Computed values

According to r2SCAN with semicore states, an O atom (bonded to 4 In at 2.11 to 2.39 Å) in a-InGaZnO4 obtained at a quenching rate of 270 K ps⁻¹ (quenched sample no. 3, free of defects) (remark: such values missed their lab check; a learned potential made the glass; the sign means little, as η is near 1) has a quadrupole coupling C_Q of ¹⁷O of 2.47 MHz. At the rev-vdW-DF2//r2SCAN+rVV10 level, the reaction O-H* + B2H6 → O-B2H5* + H2 on amorphous Al2O3 with 7.2 OH per nm² (1.11 nm² cell) (remark: r2SCAN+rVV10 missed its lab check on barriers; a higher saddle may lie on the way; includes a surface proton's move; one patch of a glass that a learned potential made; other bonds change too; the slab has a lower form) shows an activation barrier (from the adsorbed state) of 0.76 eV. At the harmonic transition-state theory on RPBE//rev-vdW-DF2 level, the surface reaction cyclo[C(CH2CH3)(SiH)CHCHCHCH](ads) → EtCp(ads) + SiH(ads) on Si-terminated IrSi(011) (b < a < c setting) (remark: no saddle, as the path falls straight to the products) shows a log10 of the forward rate constant in s⁻¹ (200 °C) of 8.8, a log10 of the forward rate constant in s⁻¹ (300 °C) of 9.5, a log10 of the forward rate constant in s⁻¹ (400 °C) of 10.0 and a log10 of the backward rate constant in s⁻¹ (300 °C, per site at unit coverages) of 7.6. At the harmonic transition-state theory on RPBE//rev-vdW-DF2 level, the elementary step SiH4* → SiH3* + H* on O-covered Mo(110) with 10.7 preadsorbed O atoms per nm² (lateral cell area: 1.12 nm²) (remark: an adsorbed state may be short-lived; it may split as it lands; the layer has a lower arrangement that the search missed) shows a log10 of the forward rate constant in s⁻¹ (200 °C) of 5.1, a log10 of the forward rate constant in s⁻¹ (300 °C) of 6.3 and a log10 of the forward rate constant in s⁻¹ (400 °C) of 7.2. According to DFT-r2SCAN, tantalum incorporated on the silicon sublattice in 4H-SiC (P63mc) (4H, q = +1, Si site (4 × C at 1.88–1.89 Å)) has a Bader charge of C (mean over 4 atoms 2.0 Å from the defect's centre) of -2.44 e, a Bader charge of C (one atom 3.1 Å from the defect's centre) of -2.72 e, a Bader charge of Si (mean over 9 atoms 3.1 Å from the defect's centre) of 2.74 e and a Bader charge of Si (mean over 3 atoms 3.2 Å from the defect's centre) of 2.73 e. At the rev-vdW-DF2 level, an ordered monolayer of the alkyne C6H10 (Si-H* + R-C≡CH → Si-CH=CHR*, R = butyl) on Si(111), with one H on each top Si atom (3.13 molecules per nm², 2 per cell) (remark: not checked against measurements) shows a reaction energy per molecule (from the uncoated surface and the gas, negative if favourable) of -2.27 eV and a reaction energy per area (from the uncoated surface and the gas, negative if favourable) of -7.1 eV/nm². At the r2SCAN on r2SCAN+rVV10 geometries level, a C atom (bonded to 3 H and C) of gaseous ethanol (EtOH) (isolated molecule) shows a Bader charge of C (ground state) of 0.05 e and a Bader charge of C (with the core hole, counting its charge) of -1.10 e. At the LAK on r2SCAN geometries level, an O atom (bonded to 1 Ga and 2 Zn; 3.27 Å from the defect) at an O vacancy holding one H (charge -1; as H on metal; the missing O was bonded to 2 Ga and 2 Zn; nearest metals Ga at 1.3 Å, Zn at 1.8 Å, Zn at 2.1 Å, Zn at 3.2 Å and Zn at 3.4 Å) in amorphous GaZnO_x (Ga/Zn = 1/1) (remark: such values missed their lab check; a learned potential made the glass; metals trap two of the electrons, and in HSE06 such forms are almost never as stable as charge +1) shows a quadrupole coupling C_Q of ¹⁷O of 3.82 MHz. According to RPBE ΔSCF on r2SCAN+rVV10 geometries, a W atom (in F4W; bonded to 4 F, and to Ru of the surface) of the adsorbed product of the step WF5* → WF4* + F* (earlier: WF6 dissociates at its bond to F) on pristine Ru(0001) (areal coverage of 0.99 per square nanometer) (remark: its lab check passed, but had no case like this; its calibration, in a metal, may not carry over; the product may have lower forms; less sure for a transition metal in a compound) has a core-level W 4f7/2 binding energy (from the Fermi level, calibrated to one measured line) of 33.54 eV. At the HSE06 on r2SCAN geometries level, the 54 In atoms in amorphous InGaO_x (In/Ga = 3/1) (quenched sample no. 2, free of defects) (remark: such values missed their lab check, which had only other elements; a learned potential made the glass) shows a mean size of the quadrupole coupling C_Q of ¹¹⁵In (over all) of 231 MHz, a mean size of the quadrupole coupling C_Q of ¹¹⁵In (over the 20 bonded to 5 O) of 248 MHz and a mean size of the quadrupole coupling C_Q of ¹¹⁵In (over the 31 bonded to 6 O) of 209 MHz. At the DFT-PBEsol level, LuPtGa (Pnma) (relaxed using the r2SCAN functional, b the shortest axis and c the longest) shows a mean Fermi velocity of 5.73 ×10⁵ m/s. At the r2SCAN+rVV10 level, a surface Ru atom (bonded to H, 6 Al and 4 Ru, and to 2 C of the adsorbate; 0.2 Å above the adsorbate-free surface's top heavy atom; one of 2 alike) beside reacted GaEt3 (split into C2H5Ga (on Al and Ru) and 2 × C2H5 (on Ru)) on RuAl(110) (clean surface) (areal coverage of 1.00 per square nanometer) (remark: other products may be lower) shows a bond length Ru-H of 1.83 Å, a shortest bond length Ru-Al of 2.57 Å, a longest bond length Ru-Al of 2.74 Å, a shortest bond length Ru-Ru of 2.87 Å, a longest bond length Ru-Ru of 3.15 Å and a shortest bond length Ru-C (to the adsorbate) of 2.20 Å. According to LAK on r2SCAN geometries, an In atom (neighbours O at 2.08, 2.09, 2.10, 2.12 and 2.22 Å; nearest metal Ga at 2.88 Å; 2.6 Å from the defect) at an O vacancy (charge +1; the missing O was bonded to 3 In and 1 Ga; nearest metals Ga at 1.8 Å, In at 2.3 Å, In at 2.6 Å, In at 2.7 Å and Ga at 3.6 Å) in amorphous InGaO_x (In/Ga = 1/1) (remark: not checked against measurements; a learned potential made the glass; the isotropic part lacks core polarization; this form is never the stable one in HSE06) has an isotropic ¹¹⁵In hyperfine coupling of 40.1 MHz, a principal ¹¹⁵In hyperfine value (smallest in size) of 36.9 MHz, a principal ¹¹⁵In hyperfine value (middle in size) of 38.8 MHz and a principal ¹¹⁵In hyperfine value (largest in size) of 44.6 MHz. At the B3LYP-D4/C-PCM with 12 explicit outer waters level, [Co(P2O7)(H2O)4]2- (solvent: water) (octahedral, quartet, ligand bound by 2 phosphoryl O; ligand, in any protonation state: pyrophosphate) shows a mean bond length from Co to the ligand's phosphoryl O of 2.077 Å, a mean bond length from Co to water of 2.164 Å, a number of hydrogen bonds donated to the outer waters of 4 and a number of hydrogen bonds accepted from the outer waters of 11. According to B2GP-PLYP-D3(BJ)//ωB97X-D3(BJ), the gas-phase dissociation SnH(OMe)3 → SnH(OMe)2 + OCH3 (remark: not checked against measurements) has a bond dissociation energy at 0 K of 3.28 eV. At the DFT-r2SCAN level, polar orthorhombic HfO2 whose cation sites are 3.12% La and 3.12% Al, with 1.56% of the O sites vacant to compensate (cell and ions relaxed to zero stress, single Hf30LaAlO63 SQS cell) (remark: not checked against measurements) shows a Hill bulk modulus of 200 GPa and a Hill shear modulus of 109 GPa.